DFT results

Task: estimate the TASK result for Mg substituting for Si (site 2 of 2) in SiO2 (P-1) (1 in 12).
Answer: calculated largest energy gap near the Fermi level 7.315 eV and calculated E_gap (HOMO-LUMO) 0.359 eV
Experimentally, undoped SiO2 (phase not stated) has a band gap of 8.8 eV (approximate value).

Q: What does DFT (PBEsol) give for a substitutional indium impurity in Ni (Fm-3m, no. 225) (1 out of 27)?
A: The DOS near EF (about ±0.4 eV) is 1.495 states/eV per atom, the electron spin polarization in an energy window around EF is -62.15 %, the total spin magnetic moment of the cell is 15.13 Bohr magnetons and the largest atomic spin magnetic moment is 0.677 Bohr magnetons.

Task: estimate the HSE06 hybrid DFT result for a (10-11)-oriented surface of Mg2Sc2Pt3 (R-3m, no. 166) (11.6-Å-thick slab).
Answer: work function 2.94 eV

Q: What does BEEF-vdW give for a (1 1 0)-oriented surface of Sc4ZrRh (C2/m, no. 12) (6.3-Å-thick slab)?
A: The calculated band gap is 0.00 eV.

Q: What does HSE12s give for a (1 0 0)-oriented surface of MgHf4N5 (I4/m, no. 87) (10.6-Å-thick slab) (remark: doubtful: it includes the strain energy of another functional's geometry)?
A: The surface energy is 2.32 J/m2.

Q: What does r2SCAN meta-GGA give for a (0 0 1)-oriented surface of MgIn8 (I4/mmm, no. 139) (7.3-Å-thick slab)?
A: The work function is 4.09 eV.

Task: estimate the SG4 result for a neutral tin-site vacancy in Ti6Sn2O (Fm-3m, no. 225) (36-atom host supercell).
Answer: DOS near EF (about ±0.4 eV) 1.028 states/eV per atom

Q: What does HSE06 hybrid DFT give for a (1 0 0)-oriented surface of MgMnP (P4/nmm, no. 129) (3.7-Å-thick slab)?
A: The DOS near EF (about ±0.2 eV) is 0.120 states/eV per atom, the electron spin polarization in an energy window around EF is 90.73 % and the largest atomic spin magnetic moment is 4.176 Bohr magnetons.